transition-state theory on optB88-vdW//r2SCAN+rVV10 predicts that the reaction Ru(C6H6)(chd) → Ru(C6H6)* + chd (Ru(C6H6)(chd) = (benzene)(1,3-cyclohexadiene)ruthenium) at a full inhibitor layer of bis(dimethylamino)dimethylsilane (bound by SiMe2(NMe2)2 + H* → SiC4H12N* + C2H7N; 2.1 per nm²), less one molecule per cell, on amorphous SiO2 with 4.1 OH per nm² (1.45 nm² cell, gas at 10 Pa) (remark: not checked against measurements; from a constrained structure, not a true saddle; one patch of a glass that a learned potential made; other bonds change too; the constraint may raise the top; the reference layer relaxed to a lower form; the slab has a lower form; the true top may be higher; with estimated vibrations) has a log10 of the net rate per site in s⁻¹, ignoring competing reactions (150 °C) of -30.4, a log10 of the net rate per site in s⁻¹, ignoring competing reactions (250 °C) of -24.8 and a log10 of the net rate per site in s⁻¹, ignoring competing reactions (350 °C) of -21.0.
transition-state theory on rev-vdW-DF2//r2SCAN+rVV10 predicts that the reaction O-H* + HfCl4 → O-HfCl3* + HCl at a full inhibitor layer of ethanol (bound by EtOH + OH* → C2H5O* + H2O; 5.6 per nm²), less one molecule per cell, on Cu2O(100) with 5.6 bridging OH per nm² (a model of copper's native oxide) (1.43 nm² cell, gas at 10 Pa) (remark: not checked against measurements; with estimated vibrations) has a log10 of the net rate per site in s⁻¹, ignoring competing reactions (150 °C) of -1.9, a log10 of the net rate per site in s⁻¹, ignoring competing reactions (250 °C) of -1.7 and a log10 of the net rate per site in s⁻¹, ignoring competing reactions (350 °C) of -1.4.